{"compound": "Bi3SbTe6", "space_group": "R-3m", "system": "interstitial Mn, an ordered alloy, in the growth that favours it most, with chemical potentials relative to the elements of -1.04 eV for Mn", "method": "r²SCAN+rVV10 with HSE06 band edges", "remark": "a lower state may be missing; not checked against measurements", "formation energy with Fermi level at valence band top (charge +2) [eV]": 0.02, "formation energy with Fermi level in mid gap [eV]": 0.72}
{"compound": "Ru2Al3", "space_group": "I4/mmm", "system": "vacancy-mediated migration of Mn, replacing aluminum, with an aluminum-site vacancy as its partner", "method": "r2SCAN meta-GGA", "remark": "not checked against measurements; an upper bound; activation energies built on it missed their lab check", "migration barrier (within the (001) plane) [eV]": 0.89, "upper bound on the migration barrier (in all three dimensions) [eV]": 3.54, "top of the highest hop in which the guest moves (above the lowest guest-vacancy pair) [eV]": 0.52}
{"compound": "reaction NiCp(NO)* → Ni(Cp)* + NO* on Si-terminated NiSi2(111) precovered with 5.2 I per nm²", "system": "supercell area of 1.15 nm²", "method": "rev-vdW-DF2", "remark": "this method missed its lab check on clean surfaces' barriers", "energy of the transition state relative to the gas-phase reactant [eV]": -0.22}
{"compound": "V_O+F near the interface of the HfO2/SiO2/Si(001) stack (model 2)", "system": "d = 0.0 Å into Si, interface 1: upper Si(001)/SiO2", "method": "HSE06 hybrid DFT", "remark": "one site in one model", "net spin moment (charge state +1) [μB]": 0.00, "length of the F atom's shortest bond, to Si (charge state +1) [Å]": 1.792, "intrinsic atomic orbital (IAO) charge of the F atom (charge state +1) [e]": -0.46}
{"compound": "gas-phase proton-transfer reaction TaF4I + HI → TaF3I2 + HF", "method": "CCSD(T)//ωB97X-D3(BJ)", "remark": "the same calculation in ωB97M-V missed its lab check on activation energies; the saddle lies below the separated products; its basis overbinds saddles with such heavy atoms, so the barrier is probably too low", "activation enthalpy at 298 K (from separated reactants, singlet path) [kJ/mol]": 31.9}
{"compound": "bimolecular gas-phase abstraction step CF3 + Ga(C2H5)3 → CHF3 + Ga(C2H4)(C2H5)2", "method": "ωB97M-V//ωB97X-D3(BJ)", "reaction enthalpy at 298 K [kJ/mol]": -73.0, "Gibbs energy of reaction at 100 °C and 1 bar [kJ/mol]": -70.8, "Gibbs energy of reaction at 200 °C and 1 bar [kJ/mol]": -70.8, "Gibbs energy of reaction at 300 °C and 1 bar [kJ/mol]": -71.0, "Gibbs energy of reaction at 400 °C and 1 bar [kJ/mol]": -71.4}
{"compound": "MoCl5 adsorbed on an α-cristobalite SiO2(101) slab carrying 4.9 F per nm²", "system": "0.61 intact molecules per nm²", "method": "r²SCAN+rVV10", "shortest bond from adsorbate Mo to surface F [Å]": 2.74, "largest change in Mo-Cl bond length on adsorption [Å]": 0.051}
{"compound": "YAG (Y3Al5O12)", "space_group": "Ia-3d", "system": "interstitial Pd", "method": "r²SCAN with HSE06 band edges", "remark": "a lower state may be missing; less sure for a partly filled d or f shell; an unsure finite-size correction; the host's gap may be too narrow", "transition level above valence band (+3/+2) [eV]": 1.02, "transition level below conduction band (+3/+2) [eV]": 5.23}
{"compound": "CH2* + O* → CH* + OH* on Rh(100)", "method": "harmonic transition-state theory on r²SCAN+rVV10//rev-vdW-DF2", "remark": "the same calculation in rev-vdW-DF2 missed its lab check on barriers", "log10 of the forward rate constant in s⁻¹ (200 °C, per site at unit coverages)": 2.1, "log10 of the forward rate constant in s⁻¹ (300 °C, per site at unit coverages)": 3.9, "log10 of the forward rate constant in s⁻¹ (400 °C, per site at unit coverages)": 5.2, "log10 of the backward rate constant in s⁻¹ (300 °C, per site at unit coverages)": -2.0}
{"compound": "dissociation of adsorbed MoCl4 into adsorbed MoCl3 and Cl on I-covered, Si-terminated tetragonal MoSi2(112) (5.6 I nm⁻²)", "system": "supercell area of 1.24 nm²", "method": "harmonic transition-state theory on optB88-vdW//rev-vdW-DF2", "remark": "the same calculation in rev-vdW-DF2 missed its lab check on clean surfaces' barriers; the barrier may be too high, as the path starts above the reactants' lowest state; the saddle has no imaginary mode on a rigid slab; the surface itself rearranges; the layer rearranges into a higher form than its reference, and a lower one may exist; the search may have missed a lower arrangement of the layer; may be too fast, as any rise to the separated fragments isn't counted", "log10 of the reaction probability per collision from the gas (300 °C, if the layer doesn't block it)": -9.6}
{"compound": "InGaZnO4", "system": "O knock-on, layered, Ga/Zn-ordered, axes b < a < c, PKA bonded to 1 Ga and 3 In, 182-atom supercell, 0 K, recoil ~3° off [001], 56° from the closest bond direction, impact parameter 1.7 Å to the O atom 4.5 Å ahead, single trajectory, recoil energy 15.7 eV", "method": "HSE06 on r²SCAN geometries", "remark": "not checked against measurements; may be off, as a trajectory didn't conserve energy well", "potential energy over the perfect crystal's (at the trajectory's highest frame) [eV]": 12.20}
{"compound": "Mo monomer at an A step (square microfacet) on Zr(0001)", "method": "transition-state theory on RPBE with PBEsol's prefactor", "remark": "the same calculation in r2SCAN+rVV10 missed its lab check on barriers; the slab's magnetism may be an artefact", "rate per path of hopping along the step's foot (25 °C) [s⁻¹]": 0.011, "rate per path of hopping along the step's foot (100 °C) [s⁻¹]": 9.1, "rate per path of hopping along the step's foot (250 °C) [s⁻¹]": 20000, "rate per path of hopping along the step's foot (400 °C) [s⁻¹]": 1.4e+06}
{"compound": "a-InGaO (In:Ga = 2:1)", "system": "Ga atom (bonded to 5 O; 3.13 Å from the defect) at interstitial H (charge +1; as a hydroxyl; nearest metals Ga at 2.5 Å, In at 2.7 Å, In at 2.8 Å, Ga at 3.1 Å and In at 3.1 Å)", "method": "LAK on r²SCAN geometries", "remark": "such values missed their lab check; a learned potential made the glass; includes a lasting rearrangement of the glass", "quadrupole coupling C_Q of ⁷¹Ga [MHz]": 12.4}
{"compound": "polar Pca2₁ phase of Hf0.5Zr0.5O2 doped with N on 3.12% of anion sites and compensated by vacancies on 1.56% of O sites", "system": "biaxially strained (0%) (001) film, single Hf16Zr16O61N2 SQS, coherent polarization reversal by exchange of the polar and nonpolar spacer layers", "method": "r²SCAN+rVV10", "remark": "this method missed its lab check; real films switch at far lower fields", "intrinsic coercive field from the path's steepest slope (forward) [MV/cm]": 12.6, "intrinsic coercive field from the path's steepest slope (backward) [MV/cm]": 8.7}
{"compound": "amorphous In-Zn oxide (In:Zn = 5:1)", "system": "hydroxyl's O at interstitial H (charge +1)", "method": "r²SCAN ΔSCF", "remark": "a learned potential made the glass; some sites include a lasting rearrangement of the glass", "scatter (1σ) of the core-level O 1s binding-energy shift (over 28 sites) [eV]": 0.32}
{"compound": "diffusion of the interstitial B along the (112)[1-10] symmetric tilt grain boundary in θ-CuAl2", "method": "RPBE", "remark": "not checked against measurements", "migration barrier (along [1-10]) [eV]": 0.94, "migration barrier (along [11-1]) [eV]": 0.80, "migration barrier in the easiest direction minus the bulk's [eV]": 0.54, "migration barrier in the easiest direction minus the bulk's, plus the segregation energy [eV]": 0.55}
{"compound": "a-InGaO (In:Ga = 1:5)", "system": "O atom (bonded to 3 Ga at 1.82 to 1.89 Å), sample 6, generated by quenching, no defect introduced", "method": "r²SCAN with semicore states", "remark": "such values missed their lab check; a learned potential made the glass", "quadrupole coupling C_Q of ¹⁷O [MHz]": 5.21}
{"compound": "(0001)-oriented wurtzite AlN between shorted (111)-oriented platinum electrodes", "system": "8 cation planes thick, fcc Pt strained to fit the film, abrupt single-domain model, with 1 N added for each outermost cation at its top interface, polarized toward the top interface", "method": "PBEsol on r²SCAN+rVV10 geometries", "remark": "not checked against measurements; an electrode reconstructed; an electrode reconstructed in the reference capacitor", "shift of the top interface's electron barrier from the stoichiometric interface's [eV]": -1.08}
{"compound": "beta-Ga2O3", "system": "Au incorporated on the Ga sublattice, charge -1, spin 1/2, on the Ga site with 6 O at a mean 2.00 Å, about C1 symmetry, nucleus: Ga with 4 O at 1.80 to 1.86 Å, 3.37 Å from the atom with the most spin", "method": "HSE06 hybrid DFT", "remark": "the isotropic part lacks core polarization", "principal ⁶⁹Ga hyperfine value (smallest in size) [MHz]": 11.6, "principal ⁶⁹Ga hyperfine value (middle in size) [MHz]": 12.2, "principal ⁶⁹Ga hyperfine value (largest in size) [MHz]": 18.2}
{"compound": "NbSi2", "space_group": "P6_222", "system": "Ti incorporated on the Nb sublattice, chemical-potential range limited by precipitation of the pure elements or by vacancies forming spontaneously, without other compounds as competing phases", "method": "RPBE on r²SCAN geometries", "remark": "not checked against measurements", "solution energy (Nb-rich, Ti from bulk Ti) [eV]": -0.03, "solution energy (Si-rich, Ti from bulk Ti) [eV]": -1.61}
{"compound": "cubic Y2O3", "space_group": "Ia-3", "system": "complex formed by an O vacancy defect and Si incorporated on the Y sublattice, charge -3, C1 symmetry, local vibrational mode: the only one, mainly a stretch of O-Si", "method": "RPBE at r²SCAN's lattice", "remark": "its lab check passed, but had no case like this", "harmonic wavenumber [cm-1]": 704}
{"compound": "first intermediate of the wet-etch step in which aqueous H3PO4 breaks the Si-N bond of the silicon nitride cluster SiF3-NHSiF3", "system": "3 further explicit waters, etchant at 1 mol/L, associative path; at this point: adduct", "method": "ωB97M-V/SMD//B3LYP-D4", "Si-N Wiberg bond order (bond to the leaving group)": 0.72, "intrinsic atomic orbital charge on the central Si [e]": 2.00, "intrinsic atomic orbital charge on the leaving N [e]": -1.22, "Si-O Wiberg bond order (new bond)": 0.44}
{"compound": "(Na, F) co-substituted perovskite SrZrO3 (1 Na on Sr sites and 1 F on O sites per 8 formula units)", "system": "lowest-energy ordering sampled, stress-free Pm structure, pseudocubic axes labeled so that a ≤ b ≤ c", "method": "r²SCAN+rVV10", "remark": "not checked against measurements", "lattice constant a [Å]": 4.088, "lattice constant b [Å]": 4.095, "lattice constant c [Å]": 4.100, "volume per formula unit [Å³]": 68.64, "mean bond angle at the anions that join octahedra [degrees]": 155.2, "largest deviation of a cell angle from 90° [degrees]": 0.4}
{"compound": "acetylacetone (enol) adsorbed on bare GaP(110)", "system": "coverage 0.80 per nm², intact", "method": "ωB97M-V//r²SCAN+rVV10", "remark": "the same calculation in r2SCAN+rVV10 missed its lab check", "adsorption energy (negative if bound) [eV]": -1.22}